Computed values

Formula & Case & Theory & Remark & Result \\
\hline
C54 TiSi2(001) / 4 atomic planes of Mo2N (fcc metal with ordered N in half of its octahedral holes)(001) / C54 TiSi2(001) junction & bottom layer first, surface-cell ratio 7:8:7, strain ≤ 2%, close-packed rows twisted 14° at the lower interface and 14° at the upper, axes ordered a < b < c & RPBE & the same calculation in r2SCAN missed its lab check; an idealized interface & W_adh of the upper TiSi2 on Mo2N 2.52 J/m² \\
the N-terminated rock-salt TaN(111) / bcc W(110) junction & listed from the bottom up, matched at 5:6 surface cells, strained by up to 1%, each crystal's close-packed rows turned from the last one's by 19° & r²SCAN & this method missed its lab check; an idealized interface & work of adhesion between TaN (bottom) and W (top) 2.53 J/m² \\
the coincidence interface of Mo(110) with Ti-terminated TiN(111) & matched at 14:13 surface cells, rotated by 0.8°, TiN strained by 0.2% and -2.7% & r²SCAN & this method missed its lab check; an idealized interface & work of adhesion, W_ad 5.09 J/m² \\
bcc Mo(110) / 15 atomic planes of O-terminated monoclinic MoO2(010) / bcc Mo(110) junction & bottom/middle/top, surface cell ratio 12:3:12, ε_max = 2.8%, in-plane rotation of close-packed rows between adjacent crystals 12° (lower interface), 12° (upper interface) & GGA-PBEsol & the same calculation in r2SCAN missed its lab check; an idealized interface; a layer is distorted or partly rebuilt & W_adh (MoO2/upper Mo) 3.23 J/m² \\
fcc Cu (bottom) / fcc Rh (top) interface on (111) planes & energetically best of 3 small realizations, bottom/top, coincidence cell of 13:12 surface cells, strained by ≤ 1.1%, close-packed directions 16° apart, ≈50% of atoms swapped at random between the two planes in contact & r²SCAN & this method missed its lab check; the mixing is imposed, and needn't be stable; it has moments that may be an artifact & W_adh for Cu (bottom)/Rh (top), incl. unmixing energy 3.04 J/m² \\
Pd3Si-terminated Fe2P-type Pd2Si(0001) / 7 atomic planes of N-terminated rock-salt TiN(111) / Pd3Si-terminated Fe2P-type Pd2Si(0001) junction & stacking sequence from the bottom, 3:13:3 surface-cell match, coherency strain at most 2.6%, relative azimuthal rotation of close-packed rows between neighbours 7° then 7°, twin relationship between the leads & r²SCAN & this method missed its lab check; an idealized interface & W_adh of the upper Pd2Si on TiN 1.40 J/m² \\
the bcc Mo(110) / W-terminated W5Si3-type W5Si3(110) junction & listed from the bottom up, matched at 18:4 surface cells, strained by up to 2.3%, each crystal's close-packed rows turned from the last one's by 7° & r²SCAN & this method missed its lab check; an idealized interface & W_adh, W5Si3 on Mo 4.68 J/m² \\
fcc Cu/MnP-type PtSi interface with (111)/(010) orientation & bottom layer named first, 24:4 surface-cell coincidence, residual strain ≤ 1.2%, close-packed rows at 8° to those of the preceding crystal & RPBE & the same calculation in r2SCAN missed its lab check; an idealized interface & W_adh, PtSi on Cu 1.79 J/m² \\
Rh(111) under a methylated silica monolayer that faces it with 4 methyl groups per Si8O12 cell & model low-k dielectric & RPBE+D4 & not checked against measurements; an idealized interface & work of adhesion, W_ad 0.311 J/m² \\
fcc-Cu(111)/bcc-Ta(110) (7 ML)/fcc-Cu(111) junction & layers given from bottom to top, coincidence supercell of 14:10:14 surface cells, strain ≤ 2.1%, close-packed directions rotated by 9° then 9° from one crystal to the next, both leads in the same orientation & RPBE & the same calculation in r2SCAN missed its lab check; an idealized interface & adhesion energy of the Ta/upper Cu interface 2.77 J/m² \\
the bcc Mo(110) / L12 Al3Zr(111) junction & listed from the bottom up, matched at 12:3 surface cells, strained by up to 2.9%, close-packed rows parallel & GGA-PBEsol & the same calculation in r2SCAN missed its lab check; an idealized interface & W_adh, Al3Zr on Mo 3.89 J/m² \\
C11b MoSi2(110) / 4 atomic planes of hcp Ti(0001) / C11b MoSi2(110) junction & bottom/middle/top, surface cell ratio 3:7:3, ε_max = 0.6%, in-plane rotation of close-packed rows between adjacent crystals 19° (lower interface), 19° (upper interface) & r²SCAN & this method missed its lab check; an idealized interface & work of adhesion of the interface between Ti and the upper MoSi2 4.00 J/m² \\